crystal; symmetry; system; theory; result
Hg3SSe2; P3m1, trigonal; -; MACE-MPA-0 (machine-learned potential); atomic volume 29.7 Å^3/atom
V2TiSrO8; P-3m1, trigonal; (11-20) in-plane biaxial strain of +3.6%; DD-r²SCANH; calculated lowest direct band-gap energy E_dir 4.442 eV